CoSi₂ (cobalt disilicide), {100}-microfaceted close-packed step (A step) on the (111) surface, fluorite structure, unreconstructed, single-layer step | r2SCAN+rVV10 on rescaled PBEsol geometries (remark: this method missed its lab check) | ratio of step energies (this one's per length to that of the B step (close-packed, with a triangular microfacet)): 1.27 | step formation energy per length (extrapolated to an isolated step from terraces 5.4 to 15.2 Å wide): 221.6 meV/Å
Pt (platinum) [Fm3̄m, cubic], {100}-microfaceted close-packed step (A step) on the (111) surface, single-layer height, without reconstruction | LDA on rescaled PBEsol geometries (remark: the same calculation in r2SCAN+rVV10 missed its lab check) | ratio of step energies (this one's per length to that of the B step (close-packed, with a triangular microfacet)): 1.28 | step formation energy per length (extrapolated to an isolated step from terraces 6.4 to 13.6 Å wide): 139.5 meV/Å